Calculated properties

We ran DFT (PBEsol) on perovskite magnesium metagermanate and found that its bulk modulus is 201 GPa. In experiments on it, the bulk modulus is 229 GPa (perovskite).
When orthorhombic VCrAs2 (Pmc2_1, #26) is calculated with DFT (PBEsol), the bulk modulus is 168 GPa.
When rhombohedral Rh4NiSi2 (R-3m, #166) is calculated with DFT (r2SCAN), the bulk modulus is 237 GPa.
We ran MACE-MPA-0 (machine-learned potential) on InAl3P2Sb2 (Cmm2) and found that its bulk modulus is 65 GPa.
We ran DFT (PBEsol) on hexagonal Ti6SnBi2 (P-62m, #189) (using the Zr6SnBi2 cell parameters) and found that its bulk modulus is 39 GPa.
We ran PET-OMAD-S (machine-learned potential) on tetragonal Cs2SrCdSb2 (P-4m2, #115) and found that its bulk modulus is 18 GPa.
When rhombohedral Pb3HgSe2Te2 (R-3m, #166) is calculated with GFN1-xTB (tight binding), the bulk modulus is 86 GPa.
When hexagonal SrPdIn (P-62m, #189) is calculated with PET-OMat-S (machine-learned potential), the bulk modulus is 52 GPa.
When MgAl2Se4 (Ima2) (C2 order) is calculated with DFT (PBEsol), the bulk modulus is 42 GPa.
We ran PET-OMat-S (machine-learned potential) on trigonal CsTlZn2P2 (P-3m1, #164) and found that its bulk modulus is 37 GPa.
When Hf2TaMn3 (R-3m) is calculated with DFT (r2SCAN), the bulk modulus is 128 GPa.
When orthorhombic ordered CdSe0.125Te0.875 (Pmm2, #25) is calculated with MACE-MPA-0 (machine-learned potential), the bulk modulus is 34 GPa.
We ran DFT (PBEsol) on rhombohedral Hf3Fe4Al (R-3m, #166) and found that its bulk modulus is 188 GPa.
When tetragonal Ba2CdGa7 (P-4m2, #115) is calculated with PET-OMat-S (machine-learned potential), the bulk modulus is 43 GPa.
We ran DFT (r2SCAN) on trigonal Na2Nb2Se3Te (P3m1, #156) and found that its bulk modulus is 63 GPa.
When tetragonal Nb2Pb (I4/mmm, #139) is calculated with DFT (r2SCAN), the bulk modulus is 149 GPa.
We ran MACE-MPA-0 (machine-learned potential) on Ta3Ag2 (I4/mmm) and found that its bulk modulus is 120 GPa.
When CsCl-type PdIn is calculated with DFT (PBEsol), the bulk modulus is 137 GPa.
We ran MACE-MPA-0 (machine-learned potential) on monoclinic Mn3Fe2Co (Cm, #8) and found that its bulk modulus is 81 GPa.
When orthorhombic Ti4Ir2Si3Ge (Amm2, #38) is calculated with MACE-MPA-0 (machine-learned potential), the bulk modulus is 174 GPa.
When AuS (P21/c) is calculated with PET-MAD-S 1.6 (machine-learned potential), the bulk modulus is 46 GPa.
We ran DFT (PBEsol) on tetragonal HfPd2In (P4/mmm, #123) and found that its bulk modulus is 133 GPa.
We ran DFT (PBEsol) on Pt2B (P4/mmm) and found that its bulk modulus is 282 GPa.
We ran DFT (r2SCAN) on cubic SrCu3Ge4O12 (Im-3, #204) (remark: doubtful: two programs disagree under PBEsol) and found that its bulk modulus is 228 GPa.
When tetragonal CaNb2In4 (I4/mmm, #139) is calculated with DFT (PBEsol), the bulk modulus is 94 GPa.
When cubic InZrN2 (Fd-3m, #227) is calculated with MACE-MPA-0 (machine-learned potential), the bulk modulus is 120 GPa.
We ran rVV10 on triclinic C2H8Cl2N4S2Zn (P-1, #2) and found that its bulk modulus is 13 GPa.
We ran PET-MAD-S 1.6+D3(BJ) (machine-learned potential) on trigonal ZrSnPtS6 (P3m1, #156) and found that its bulk modulus is 45 GPa.
When tetragonal ordered SrS0.25Se0.75 (P4/mmm, #123) is calculated with SevenNet-0 (machine-learned potential), the bulk modulus is 43 GPa.
When cubic bismuth monotelluride (Fm-3m, #225) is calculated with BEEF-vdW, the bulk modulus is 43 GPa.
We ran DFT (r2SCAN) on tetragonal MnV5Cr2 (I4/mmm, #139) (remark: doubtful: a missing or small moment may come from starting with too little spin, or none) and found that its bulk modulus is 229 GPa.
We ran rev-vdW-DF2 on cubic LiCu3 (Pm-3m, #221) (using the AuCu3 cell parameters) and found that its bulk modulus is 54 GPa.